Computed values

1. SnGeO2 (space group P4/nmm): rev-vdW-DF2 E_f -1.33 eV/atom
2. 33R-SiC, ε_[11-20] = -1.5%, uniaxial: DFT-r2SCAN unit-cell edge length c 83.15 Å, mass density 3.261 g/cc, average nearest-neighbor distance 1.872 Å, smallest first-neighbour distance of carbon 1.871 Å, d_max from C to its first coordination shell 1.892 Å, average transverse strain 0.199 % [experimental value: unstrained SiC (33R, R3m): a = 3.073, c = 82.96 Å; unstrained SiC (phase not stated): density = 3.18 g/cm³ (ceramic, sintered)]
3. Li5BiO (space group F-43m), at 4 GPa: DFT-PBEsol V/N 15.0 A^3/atom
4. WZrSe4 (space group P-6m2): GFN1-xTB (tight binding) V/N 21.3 A^3/atom